At the r2SCAN+rVV10 level, the band of the O-H stretch of OH bonded to Hf (the 2nd highest in wavenumber of 3 such; one mode per cell) at the reacting site after the step O-Hf(C5H5)(OH)2* + H2O → O-Hf(OH)3* + CpH (earlier: HfCp(NMe2)3 binds at O-H and loses NMe2 as HNMe2, then H2O replaces the grafted group's NMe2 with OH, releasing HNMe2 (twice)) on α-cristobalite SiO2(101) surface with 4.9 single silanol groups per nm² (1.6 nm² cell) (remark: not checked against measurements; the product may have lower forms) shows an IIR per cell (E ⊥ surface) of 17 km/mol.